Relaxed structures from a DFT study of an adlayer of Cp on Al/Cu-terminated θ-CuAl2(101)

They can include metastable forms and reference structures, such as a clean host or a free molecule. Learned potentials proposed many of the starting structures, and made any amorphous part.

A slab (Al64C50Cu32H50), relaxed in rev-vdW-DF2 with the first 40 atoms held:
196
Lattice="14.366 0 0 -5.9777 13.0633 0 0 0 25" pbc="T T F"
Al 4.841 0.175 6
Al 9.481 1.808 6
Al -0.245 3.441 6
Al 4.395 5.074 6
Al 9.035 6.707 6
Al -0.691 8.339 6
Al 3.949 9.972 6
Al 8.589 11.605 6
Cu 0.677 1.055 6.348
Cu 5.317 2.688 6.348
Cu 9.958 4.321 6.348
Cu 0.232 5.954 6.348
Cu 4.872 7.587 6.348
Cu 9.512 9.22 6.348
Cu -0.214 10.852 6.348
Cu 4.426 12.485 6.348
Al 12.49 0.901 6.696
Al 2.764 2.534 6.696
Al 7.404 4.167 6.696
Al -2.322 5.8 6.696
Al 2.318 7.433 6.696
Al 6.958 9.066 6.696
Al -2.768 10.699 6.696
Al 1.872 12.332 6.696
Al 7.045 1.556 7.896
Al 11.685 3.189 7.896
Al 1.959 4.822 7.896
Al 6.599 6.455 7.896
Al -3.127 8.088 7.896
Al 1.513 9.721 7.896
Al 6.153 11.353 7.896
Al -3.573 12.986 7.896
Cu 4.492 1.402 8.244
Cu 9.132 3.035 8.244
Cu -0.594 4.668 8.244
Cu 4.046 6.301 8.244
Cu 8.686 7.934 8.244
Cu -1.04 9.567 8.244
Cu 3.6 11.2 8.244
Cu 8.24 12.833 8.244
Al 9.964 0.664 8.461
Al 0.318 2.278 8.6
Al 4.908 3.912 8.585
Al 9.551 5.561 8.573
Al -0.197 7.188 8.588
Al 4.485 8.823 8.587
Al 9.114 10.459 8.587
Al -0.563 12.083 8.628
Al 7.381 4.139 9.633
Al 2.281 7.398 9.633
Al -2.784 10.646 9.65
Al 12.419 0.835 9.661
Al -2.341 5.73 9.73
Al 6.939 9.046 9.658
Al 2.749 2.503 9.79
Al 1.862 12.322 9.779
Cu -1.476 3.351 10.141
Cu 3.642 0.136 10.194
Cu 8.219 1.823 10.21
Cu 3.133 5.011 10.168
Cu 7.802 6.689 10.172
Cu -1.949 8.289 10.241
Cu 2.716 9.97 10.189
Cu 7.349 11.577 10.2
Al 5.25 6.421 10.447
Al -4.824 12.928 10.401
Al 5.713 1.55 10.528
Al 10.389 3.34 10.475
Al 0.606 4.781 10.53
Al 9.93 8.019 10.508
Al 0.164 9.689 10.451
Al 4.855 11.294 10.547
Al 10.059 0.689 11.18
Al 0.225 2.222 11.547
Al 4.871 3.873 11.52
Al 4.418 8.732 11.518
Al -0.225 7.082 11.585
Al 9.097 10.342 11.554
Al -0.634 12.019 11.603
Al 9.518 5.514 11.658
Cu 7.013 5.153 11.836
Cu 1.88 8.43 11.838
Cu 12.067 1.881 11.908
Cu 6.613 10.025 11.909
Cu -3.143 11.664 11.878
Cu 7.399 0.401 12.03
Cu -2.734 6.738 11.988
Cu 2.366 3.593 12.069
Al 2.465 6.164 12.305
Al 6.849 7.692 12.341
Al 2.801 1.208 12.357
Al 7.574 12.853 12.384
Al -2.893 9.367 12.508
Al 1.717 10.88 12.505
Al 7.198 2.874 12.586
C 4.459 12.363 12.746
H 5.334 11.725 12.895
C 10.68 0.771 13.151
C 3.226 11.888 13.447
H 5.419 6.316 13.738
H -0.038 9.399 13.687
H 11.537 0.946 13.83
C 9.407 1.154 13.766
H -0.265 4.892 13.755
H -4.111 12.545 13.76
C 8.593 0.065 13.972
H 9.635 3.978 14.039
Al 11.802 5.341 13.972
H 1.381 3.668 14.128
C 2.316 0.397 14.211
H 9.196 2.136 14.176
C 2.327 4.206 14.157
C 6.199 6.968 14.165
H 8.929 8.52 14.203
C 0.826 9.863 14.177
H 3.427 11.13 14.232
H 5.133 1.214 14.261
H 7.053 10.094 14.255
H 0.503 1.752 14.434
H 6.024 3.746 14.419
C 2.344 5.67 14.351
H -2.889 7.71 14.379
H 2.208 8.089 14.422
C 7.5 12.315 14.423
H 1.401 6.216 14.503
H -0.655 7.485 14.464
C -3.186 8.765 14.47
H 8.589 12.201 14.544
H 7.714 0.094 14.611
C 6.655 2.862 14.614
H 7.762 5.417 14.649
C -0.702 5.213 14.719
H 4.916 8.754 14.716
C 9.748 9.012 14.727
C 6.759 11.064 14.653
C 1.867 9.046 14.797
C 1.358 1.279 14.914
C 5.884 1.642 14.919
C 3.433 3.693 14.876
C 10.303 4.198 14.874
H -0.099 11.774 14.939
H 3.692 2.644 14.976
C 7.219 6.297 14.975
C 5.713 8.07 15.007
C -0.534 6.626 15.121
C 0.629 10.982 15.088
H -1.924 12.33 15.104
C 3.429 5.938 15.236
H 9.784 6.388 15.245
C 3.275 0.006 15.255
C 12.855 0.209 15.359
H 13.176 1.235 15.515
C 4.096 4.747 15.527
C -2.478 9.517 15.515
H 10.985 2.188 15.597
C 10.314 5.491 15.563
H 3.685 6.913 15.641
C 5.761 11.289 15.57
H -1.402 9.518 15.666
C 7.512 3.049 15.802
C 10.846 3.247 15.792
C 9.641 9.881 15.786
C -0.362 4.45 15.913
C 2.308 9.683 15.937
H 5.046 10.561 15.944
H -0.359 3.365 15.973
H 8.154 3.901 15.992
C 5.839 12.656 16.01
C 6.273 1.153 16.135
C 1.537 10.879 16.122
C 1.752 1.418 16.213
H 4.965 4.651 16.177
C 7.355 6.968 16.161
C 6.419 8.065 16.182
H 8.712 10.258 16.212
C -3.404 10.18 16.276
C 2.936 0.619 16.427
C -0.209 6.665 16.457
H 5.885 0.262 16.627
H 3.092 9.326 16.605
H 11.155 0.053 16.745
C 7.287 2.025 16.68
C 10.894 5.282 16.824
C -0.078 5.322 16.938
H 1.669 11.595 16.932
H 1.28 2.048 16.966
C 11.197 3.909 16.965
H 8.062 6.733 16.956
H -0.065 7.57 17.047
H 6.317 8.778 17
H -3.188 10.831 17.122
H 3.46 0.526 17.378
H 11.104 6.064 17.551
H 7.769 1.906 17.651
H 11.694 3.458 17.822
H 0.171 5.042 17.962

A slab (Al64C50Cu32H50), relaxed in rev-vdW-DF2 with the first 40 atoms held:
196
Lattice="14.366 0 0 -5.9777 13.0633 0 0 0 25" pbc="T T F"
Al 4.841 0.175 6
Al 9.481 1.808 6
Al -0.245 3.441 6
Al 4.395 5.074 6
Al 9.035 6.707 6
Al -0.691 8.339 6
Al 3.949 9.972 6
Al 8.589 11.605 6
Cu 0.677 1.055 6.348
Cu 5.317 2.688 6.348
Cu 9.958 4.321 6.348
Cu 0.232 5.954 6.348
Cu 4.872 7.587 6.348
Cu 9.512 9.22 6.348
Cu -0.214 10.852 6.348
Cu 4.426 12.485 6.348
Al 12.49 0.901 6.696
Al 2.764 2.534 6.696
Al 7.404 4.167 6.696
Al -2.322 5.8 6.696
Al 2.318 7.433 6.696
Al 6.958 9.066 6.696
Al -2.768 10.699 6.696
Al 1.872 12.332 6.696
Al 7.045 1.556 7.896
Al 11.685 3.189 7.896
Al 1.959 4.822 7.896
Al 6.599 6.455 7.896
Al -3.127 8.088 7.896
Al 1.513 9.721 7.896
Al 6.153 11.353 7.896
Al -3.573 12.986 7.896
Cu 4.492 1.402 8.244
Cu 9.132 3.035 8.244
Cu -0.594 4.668 8.244
Cu 4.046 6.301 8.244
Cu 8.686 7.934 8.244
Cu -1.04 9.567 8.244
Cu 3.6 11.2 8.244
Cu 8.24 12.833 8.244
Al 9.959 0.662 8.576
Al 0.281 2.274 8.575
Al 4.956 3.928 8.576
Al 9.577 5.56 8.603
Al -0.222 7.186 8.569
Al 4.474 8.831 8.589
Al 9.122 10.46 8.587
Al -0.545 12.094 8.602
Al 2.74 2.479 9.624
Al 2.272 7.391 9.625
Al 12.409 0.847 9.666
Al 7.402 4.099 9.692
Al 6.938 9.057 9.675
Al -2.777 10.672 9.651
Al -2.328 5.719 9.793
Al 1.9 12.312 9.807
Cu -1.455 3.382 10.149
Cu 3.63 0.126 10.181
Cu 3.167 5.04 10.164
Cu 7.766 6.705 10.195
Cu -1.963 8.314 10.213
Cu 2.695 9.954 10.201
Cu 7.353 11.579 10.188
Cu 8.278 1.757 10.304
Al 0.181 9.655 10.412
Al 5.757 1.471 10.528
Al 10.406 3.129 10.54
Al 0.64 4.807 10.45
Al 5.226 6.476 10.477
Al 9.89 8.055 10.477
Al 4.79 11.435 10.543
Al -4.853 12.916 10.468
Al 0.265 2.178 11.512
Al 4.856 3.833 11.484
Al 9.522 5.458 11.466
Al -0.183 7.102 11.488
Al -0.647 11.978 11.502
Al 4.383 8.799 11.56
Al 9.033 10.347 11.572
Al 10.082 0.614 11.762
Cu 2.306 3.519 11.806
Cu 12.165 1.94 11.91
Cu 6.973 5.179 11.864
Cu 1.916 8.369 11.86
Cu 6.509 10.116 11.907
Cu -3.159 11.662 11.899
Cu -2.763 6.78 11.951
Cu 7.462 0.227 12.088
Al 2.973 1.266 12.353
Al 2.539 6.11 12.444
Al 6.707 7.746 12.438
Al -2.972 9.333 12.447
Al 7.168 2.821 12.512
Al 7.253 12.823 12.465
Al 1.548 10.765 12.578
Al 11.857 4.398 12.908
H -0.15 4.909 12.953
H -0.604 9.604 13.267
H 9.666 3.396 13.583
H 1.379 0.647 13.818
C -0.718 4.693 13.876
H 4.101 3.642 13.971
H 5.717 5.991 13.997
H -3.142 7.216 14.05
H 8.864 8.492 13.995
C 0.161 9.895 13.997
C 9.368 0.6 14.071
H 9.311 5.99 14.11
H 3.946 7.99 14.075
C 2.833 11.426 14.144
C 4.235 11.531 14.106
H -5.447 11.909 14.062
C 2.28 12.772 14.111
C 4.588 12.891 14.108
H -0.14 2.545 14.192
H 1.67 4.659 14.183
C -3.239 8.306 14.238
H 4.911 10.687 14.164
H 11.551 0.248 14.3
C 2.39 0.748 14.256
H 9.289 1.665 14.265
H 6.104 3.752 14.348
C 10.331 3.963 14.251
C 6.012 7.017 14.271
H 1.184 7.907 14.288
H 4.93 1.312 14.447
C 2.575 5.284 14.35
C 7.903 12.205 14.38
C 6.656 2.814 14.536
H 7.035 10.107 14.51
H -3.082 11.591 14.48
H 1.307 13.053 14.521
C -0.324 3.517 14.639
C 3.788 4.469 14.604
H -1.06 6.797 14.633
C 4.892 7.92 14.614
C 9.753 8.752 14.566
C 9.861 5.274 14.719
C 0.902 8.865 14.713
H 2.385 10.588 14.699
H -0.699 11.831 14.785
C -0.844 5.761 14.865
C -3.114 12.585 14.928
C 5.794 1.7 14.986
C -0.104 10.939 14.97
C 7.126 11.097 14.959
H 2.098 2.805 15.182
C 2.434 1.784 15.305
C 13.815 0.2 15.407
H 0.004 1.127 15.396
C 10.895 3.32 15.439
C 6.939 7.139 15.403
C -2.42 8.783 15.365
H 11.331 2.323 15.47
H 7.848 6.559 15.524
H -1.361 8.59 15.501
C 7.625 2.999 15.632
C 2.434 6.078 15.59
H 8.338 3.814 15.687
C 9.791 9.464 15.739
C 4.3 4.776 15.837
H 1.602 6.734 15.807
C 5.178 8.545 15.8
C -0.29 3.842 15.975
C 10.215 5.427 16.038
C 1.158 9.322 15.992
C -0.617 5.231 16.114
C 6.25 1.258 16.197
C -3.226 9.467 16.234
H 8.942 9.945 16.219
C 0.525 10.603 16.151
C 6.602 11.494 16.16
C -2.78 12.895 16.216
H 5.174 4.323 16.305
C 6.441 8.061 16.289
H 4.525 9.254 16.308
C 2.928 1.231 16.45
C 3.456 5.771 16.443
C 7.038 12.838 16.434
C 10.847 4.215 16.481
C 7.382 2.064 16.598
H 10.063 6.323 16.641
H 5.821 0.444 16.777
H -0.068 3.16 16.797
H 1.742 8.805 16.754
H 5.97 10.9 16.816
H -2.384 12.199 16.954
H -0.679 5.774 17.057
H 0.56 11.21 17.056
H 6.922 8.374 17.215
H -2.9 9.937 17.16
H 12.774 0.347 17.33
H 3.095 1.759 17.388
H 3.614 6.203 17.431
H 7.931 1.96 17.534
H 11.254 4.051 17.478

A slab (Al64C50Cu32H50), relaxed in rev-vdW-DF2 with the first 40 atoms held:
196
Lattice="14.366 0 0 -5.9777 13.0633 0 0 0 25" pbc="T T F"
Al 4.841 0.175 6
Al 9.481 1.808 6
Al -0.245 3.441 6
Al 4.395 5.074 6
Al 9.035 6.707 6
Al -0.691 8.339 6
Al 3.949 9.972 6
Al 8.589 11.605 6
Cu 0.677 1.055 6.348
Cu 5.317 2.688 6.348
Cu 9.958 4.321 6.348
Cu 0.232 5.954 6.348
Cu 4.872 7.587 6.348
Cu 9.512 9.22 6.348
Cu -0.214 10.852 6.348
Cu 4.426 12.485 6.348
Al 12.49 0.901 6.696
Al 2.764 2.534 6.696
Al 7.404 4.167 6.696
Al -2.322 5.8 6.696
Al 2.318 7.433 6.696
Al 6.958 9.066 6.696
Al -2.768 10.699 6.696
Al 1.872 12.332 6.696
Al 7.045 1.556 7.896
Al 11.685 3.189 7.896
Al 1.959 4.822 7.896
Al 6.599 6.455 7.896
Al -3.127 8.088 7.896
Al 1.513 9.721 7.896
Al 6.153 11.353 7.896
Al -3.573 12.986 7.896
Cu 4.492 1.402 8.244
Cu 9.132 3.035 8.244
Cu -0.594 4.668 8.244
Cu 4.046 6.301 8.244
Cu 8.686 7.934 8.244
Cu -1.04 9.567 8.244
Cu 3.6 11.2 8.244
Cu 8.24 12.833 8.244
Al 9.99 0.667 8.477
Al 0.301 2.277 8.621
Al 4.923 3.9 8.582
Al 9.557 5.551 8.597
Al -0.181 7.194 8.554
Al 4.468 8.809 8.595
Al 9.128 10.464 8.576
Al -0.533 12.083 8.623
Al 7.378 4.135 9.623
Al 6.938 9.049 9.643
Al -2.778 10.657 9.646
Al 12.435 0.858 9.725
Al -2.331 5.74 9.683
Al 2.247 7.394 9.737
Al 2.746 2.497 9.765
Al 1.888 12.329 9.807
Cu 3.174 4.993 10.144
Cu 3.663 0.121 10.161
Cu 8.242 1.826 10.216
Cu -1.467 3.378 10.18
Cu 7.805 6.684 10.153
Cu -1.956 8.285 10.221
Cu 2.72 9.941 10.181
Cu 7.351 11.577 10.18
Al 5.263 6.439 10.44
Al -4.802 12.96 10.412
Al 5.748 1.543 10.527
Al 10.392 3.368 10.47
Al 0.688 4.741 10.497
Al 9.917 8.004 10.504
Al 0.17 9.673 10.461
Al 4.839 11.314 10.566
Al 10.105 0.74 11.206
Al -0.18 7.027 11.416
Al 4.909 3.839 11.535
Al 4.446 8.744 11.544
Al 9.11 10.355 11.5
Al 0.265 2.252 11.593
Al -0.574 12.029 11.558
Al 9.483 5.495 11.681
Cu 6.97 5.184 11.808
Cu -2.727 6.661 11.937
Cu 6.614 10.029 11.883
Cu -3.115 11.675 11.88
Cu 12.053 2.032 12.007
Cu 1.882 8.444 11.972
Cu 7.443 0.449 12.077
Cu 2.417 3.593 12.057
Al 3.067 1.256 12.317
Al 2.891 6.232 12.298
Al 6.978 7.72 12.321
Al 7.568 12.924 12.308
Al -2.875 9.349 12.413
Al 1.766 10.868 12.448
Al 7.416 2.964 12.577
C 4.481 12.332 12.701
H 5.384 11.736 12.869
C 10.655 0.733 13.177
Al 12.011 4.599 13.359
H 0.001 4.825 13.354
C 3.276 11.782 13.412
H 0.867 8.213 13.729
H -3.755 12.404 13.699
C 9.366 1.05 13.807
H 11.513 0.891 13.851
H 5.769 6.294 13.872
H -0.486 10.455 13.938
C 1.374 9.154 14.009
C 2.611 12.986 13.964
C 2.654 0.293 14.117
H 1.57 3.753 14.058
H 9.751 3.861 14.095
C 2.538 4.248 14.146
H -0.849 7.28 14.117
H 8.893 8.821 14.085
H 7.137 10.124 14.143
C 6.549 7.004 14.203
H -3.139 7.508 14.162
H 3.558 11.052 14.197
H 5.377 1.438 14.287
H 9.136 1.998 14.286
C -0.572 5.033 14.28
C 2.631 5.715 14.331
C -3.225 8.592 14.318
C 0.515 10.304 14.341
H 8.707 12.225 14.339
C 7.61 12.34 14.317
H 0.768 1.527 14.392
H 6.308 3.967 14.406
H 1.702 6.286 14.489
C 6.919 3.076 14.624
H 8.247 5.558 14.552
C 9.805 9.153 14.577
C 6.878 11.091 14.572
H 1.737 12.963 14.609
C -0.566 6.431 14.737
C 10.614 4.02 14.756
C 1.649 1.089 14.856
C 6.137 1.864 14.937
C 3.584 3.666 14.886
C 7.675 6.401 14.925
H 5.238 8.733 14.853
H 3.774 2.605 14.986
H -1.467 12.359 14.952
C 6.071 8.076 15.091
H 3.154 8.359 15.1
C 2.361 9.093 15.052
C -2.318 13.011 15.138
H 10.336 6.232 15.223
C 13.041 0.22 15.308
C 3.721 5.902 15.253
C -2.361 9.198 15.335
H 13.363 1.247 15.452
H 11.057 1.905 15.459
H -0.106 3.183 15.508
C -0.214 4.264 15.472
H -1.315 8.962 15.489
C 0.988 10.844 15.541
C 4.296 4.675 15.561
C 10.656 5.251 15.558
C -4.464 10.061 15.608
C 5.944 11.306 15.558
C 11.018 2.962 15.683
H 4.06 6.844 15.671
C 7.781 3.262 15.807
H 8.433 4.108 15.993
C 2.126 10.112 15.964
H 5.254 10.572 15.968
H 9.082 10.64 16.03
C 6.064 12.663 16.015
C -0.277 6.465 16.081
C 7.861 7.072 16.102
C -3.107 10.078 16.078
H 0.544 11.679 16.076
C 2.045 1.217 16.154
C 6.531 1.378 16.153
H 5.14 4.521 16.233
C 6.866 8.111 16.204
C 3.288 0.5 16.331
C -0.052 5.122 16.533
H 6.13 0.502 16.658
C 7.551 2.243 16.69
H -0.254 7.352 16.712
H 11.435 0.054 16.799
C 11.124 4.942 16.814
H 8.64 6.875 16.838
H 1.536 1.791 16.929
C 11.335 3.525 16.892
H 2.72 10.328 16.851
H -2.74 10.689 16.9
H 6.791 8.822 17.026
H 3.826 0.42 17.275
H 0.177 4.834 17.559
H 11.312 5.658 17.613
H 8.04 2.123 17.657
H 11.715 2.991 17.764

A slab (Al64C50Cu32H50), relaxed in rev-vdW-DF2 with the first 40 atoms held:
196
Lattice="14.366 0 0 -5.9777 13.0633 0 0 0 25" pbc="T T F"
Al 4.841 0.175 6
Al 9.481 1.808 6
Al -0.245 3.441 6
Al 4.395 5.074 6
Al 9.035 6.707 6
Al -0.691 8.339 6
Al 3.949 9.972 6
Al 8.589 11.605 6
Cu 0.677 1.055 6.348
Cu 5.317 2.688 6.348
Cu 9.958 4.321 6.348
Cu 0.232 5.954 6.348
Cu 4.872 7.587 6.348
Cu 9.512 9.22 6.348
Cu -0.214 10.852 6.348
Cu 4.426 12.485 6.348
Al 12.49 0.901 6.696
Al 2.764 2.534 6.696
Al 7.404 4.167 6.696
Al -2.322 5.8 6.696
Al 2.318 7.433 6.696
Al 6.958 9.066 6.696
Al -2.768 10.699 6.696
Al 1.872 12.332 6.696
Al 7.045 1.556 7.896
Al 11.685 3.189 7.896
Al 1.959 4.822 7.896
Al 6.599 6.455 7.896
Al -3.127 8.088 7.896
Al 1.513 9.721 7.896
Al 6.153 11.353 7.896
Al -3.573 12.986 7.896
Cu 4.492 1.402 8.244
Cu 9.132 3.035 8.244
Cu -0.594 4.668 8.244
Cu 4.046 6.301 8.244
Cu 8.686 7.934 8.244
Cu -1.04 9.567 8.244
Cu 3.6 11.2 8.244
Cu 8.24 12.833 8.244
Al 9.966 0.665 8.58
Al 0.342 2.278 8.566
Al 4.935 3.927 8.559
Al 9.569 5.557 8.602
Al -0.227 7.186 8.559
Al 4.471 8.832 8.572
Al 9.12 10.455 8.584
Al -0.549 12.089 8.61
Al 2.271 7.395 9.606
Al -2.78 10.666 9.649
Al 12.43 0.857 9.65
Al 7.385 4.092 9.681
Al 6.93 9.056 9.655
Al 2.755 2.494 9.785
Al -2.33 5.705 9.775
Al 1.898 12.329 9.814
Cu -1.451 3.355 10.118
Cu 3.619 0.131 10.194
Cu 3.144 5.025 10.153
Cu 7.753 6.704 10.189
Cu -1.978 8.302 10.213
Cu 2.686 9.977 10.18
Cu 7.343 11.578 10.179
Cu 8.287 1.759 10.325
Al 0.161 9.683 10.402
Al 5.754 1.468 10.525
Al 10.417 3.119 10.547
Al 0.632 4.75 10.47
Al 5.214 6.466 10.466
Al 9.873 8.062 10.459
Al 4.781 11.452 10.54
Al -4.876 12.895 10.466
Al 4.879 3.851 11.438
Al 9.497 5.466 11.447
Al 0.259 2.163 11.458
Al -0.215 7.102 11.455
Al 4.377 8.804 11.491
Al -0.67 11.989 11.513
Al 9.005 10.344 11.575
Al 10.061 0.611 11.821
Cu 1.884 8.42 11.807
Cu 12.143 1.928 11.908
Cu 6.981 5.173 11.86
Cu -2.804 6.757 11.937
Cu 6.488 10.11 11.886
Cu -3.186 11.649 11.887
Cu 2.391 3.583 12.018
Cu 7.448 0.22 12.11
Al 2.274 6.116 12.315
Al 2.728 1.171 12.42
Al 6.666 7.739 12.413
Al -3.009 9.314 12.423
Al 7.109 2.811 12.513
Al 7.034 12.739 12.486
Al 1.47 10.746 12.618
Al 11.505 4.312 12.986
H -0.486 4.811 12.972
H -0.614 9.485 13.294
H 9.321 3.419 13.71
H 1.162 0.497 13.92
C -1.046 4.589 13.897
H 5.53 6.025 13.863
H 3.885 8.152 13.911
H 1.421 3.588 13.993
C 2.281 4.269 14.033
H -3.275 7.222 13.995
H 8.752 8.517 13.973
C 0.126 9.81 14.038
C 9.154 0.592 14.132
H 9.12 6.046 14.132
H 4.879 10.777 14.141
C 4.151 11.576 14.123
H 8.7 11.857 14.095
C 4.424 12.959 14.13
H -0.564 2.41 14.157
H 5.779 3.607 14.211
C 5.853 7.02 14.214
C -3.351 8.311 14.212
C 2.761 11.383 14.192
C 2.129 12.695 14.179
H 4.918 1.035 14.331
H 9.009 1.646 14.348
H -3.112 11.503 14.287
H 11.36 0.362 14.35
C 2.166 0.619 14.361
C 10.012 3.97 14.368
C 1.945 5.671 14.369
H 0.898 5.984 14.405
H 1.222 7.874 14.392
C 7.675 12.124 14.419
C 6.427 2.753 14.485
C 4.774 7.982 14.522
C -0.697 3.379 14.633
C 9.639 8.73 14.569
H 6.921 9.987 14.593
H 1.143 12.916 14.58
H -1.349 6.678 14.717
H 2.361 10.509 14.725
H 3.917 2.983 14.83
C 3.435 3.952 14.807
C 9.605 5.319 14.781
C 0.863 8.808 14.8
H -0.814 11.729 14.769
C 5.667 1.563 14.924
C -1.155 5.63 14.916
C -3.216 12.424 14.863
C -0.205 10.857 14.991
C 6.981 10.98 15.036
C 13.565 0.121 15.444
H -0.313 1.081 15.4
C 2.854 6.073 15.379
C 6.701 7.032 15.412
C -2.536 8.715 15.375
H -1.473 8.527 15.496
C 2.13 1.49 15.554
H 1.642 2.453 15.615
C 7.265 3.105 15.647
C 10.506 3.336 15.591
C 3.777 5.041 15.612
H 7.563 6.392 15.565
H 10.88 2.317 15.667
H 7.887 3.993 15.71
C 5.013 8.538 15.751
C 9.668 9.352 15.789
H 2.812 7.013 15.918
C -0.662 3.668 15.979
C 9.929 5.494 16.105
C 1.045 9.282 16.083
C 6.059 1.238 16.193
C -0.942 5.064 16.152
H 4.385 9.287 16.234
C 0.38 10.551 16.201
C -2.857 12.591 16.171
H 4.613 5.079 16.31
C 6.203 7.947 16.304
C -3.348 9.323 16.289
H 8.815 9.793 16.3
C 6.488 11.357 16.257
C 6.857 12.726 16.504
C 2.714 0.84 16.602
C 7.052 2.19 16.639
C 10.475 4.263 16.605
H 9.815 6.418 16.672
H 5.684 0.401 16.778
H -0.492 2.957 16.787
H -2.364 11.845 16.79
H 1.595 8.784 16.882
H 5.927 10.732 16.947
H -0.992 5.585 17.107
H 0.36 11.167 17.099
H 6.639 8.19 17.273
H -3.031 9.72 17.252
H 12.595 0.229 17.405
H 2.826 1.237 17.61
H 7.533 2.19 17.617
H 10.841 4.106 17.619
